DFT results

At the DFT (r2SCAN) level, a tantalum-on-yttrium substitution (Ta_{Y}) in Y2NbIr3 (#194) (1-in-12 replacement) (remark: doubtful: it includes the strain energy of another functional's geometry) shows a substitution energy of 1.81 eV.

According to hybrid DFT (HSE06), a gallium-on-aluminum substitution (Ga_{Al}) in MnAlF5 (#63) (1-in-6 replacement) has a substitution energy of 3.86 eV.